Calculated properties

Calculations on LaPdCuSn2(100) (space group P4/nmm) (film 6.7 angstroms in thickness) with HISS yield a work function of 4.04 eV.